Calculated properties

gas-phase reaction [GaCl2(OiPr)]2 → 2 GaCl2(OiPr)
functional: CCSD(T)//PBE0-D3(BJ)
remark: not checked against measurements
dissociation enthalpy at 298 K: 243.8 kJ/mol

lone niobium atom on a free-standing one-layer 1H-MoS2 membrane with a small pore of two neighbouring missing S columns
functional: RPBE on r2SCAN+rVV10 geometries
remark: the same calculation in r2SCAN+rVV10 missed its lab check; a lower state that displaces an atom of the sheet isn't counted
binding energy (at its deepest site, against the free atom, positive if bound): 5.71 eV
energy relative to an adatom on the pristine sheet (at its deepest site): -3.55 eV

the reaction Zn(C2H5)2* → Zn(C2H5)* + C2H5* on Mo(110) precovered with 10.7 F per nm², 1.12 nm² cell
functional: RPBE//rev-vdW-DF2
remark: the layer rearranges into a higher form than its reference, and a lower one may exist; an adsorbed state may be short-lived; the layer has a lower arrangement that the search missed; no saddle, as the path falls straight to the products
energy of the proposed path's top above the adsorbed reactant: 0.21 eV

(Mg, La) co-substituted perovskite SrHfO3 (1 Mg on Hf sites and 2 La on Sr sites per 8 formula units), lowest-energy configuration found, zero stress, space group P1, pseudocubic axes with a ≤ b ≤ c
functional: r2SCAN+rVV10
remark: this method missed its lab check
soft-mode frequency along a: 226 cm-1
soft-mode frequency along b: 148 cm-1
soft-mode frequency along c: 220 cm-1
soft-mode share of the ionic permittivity along a: 0.12
soft-mode share of the ionic permittivity along b: 0.10
soft-mode share of the ionic permittivity along c: 0.09

Bi_i in a-SiCN:H ([H] = 39 at.%), q = 0, mean over supercells
functional: DFT (r2SCAN)
remark: not checked against measurements; the glass is a bond-switching model; charge or spin leaves the guest in some cells; an electronic state is unsure
barrier to migrate 10 Å from its lowest site: 2.08 eV

star-C4 adsorbed on Al/Ni-terminated NiAl(110), star-C4: three bare carbon atoms around a fourth
functional: r2SCAN+rVV10//rev-vdW-DF2
remark: the same calculation in rev-vdW-DF2 missed its lab check
formation energy (against CH4(g) and H2(g)): 10.12 eV

amorphous InGaZnO4 of low density (5.24 g/cm³), In atom (bonded to 5 O; 2.67 Å from the defect) at interstitial H (charge +1; as a hydroxyl; nearest metals Zn at 2.4 Å, In at 2.5 Å, In at 2.7 Å, In at 2.7 Å and Zn at 3.6 Å)
functional: HSE06 on r2SCAN geometries
remark: such values missed their lab check, which had only other elements; a learned potential made the glass
quadrupole coupling C_Q of ¹¹⁵In: 183 MHz

clean Si(100)-p(2×2) with buckled dimers, C atom (in C2H5; bonded to 2 H and C, and to Si of the surface) of reacted GaEt3 (split into C4H10Ga (on Si) and C2H5 (on Si)), surface coverage 0.85 nm⁻²
functional: r2SCAN+rVV10
remark: other products may be lower
bond length C-H: 1.10 Å
bond length C-C: 1.53 Å
bond length C-Si (to the surface): 1.89 Å
height above the adsorbate-free surface's top heavy atom: 1.5 Å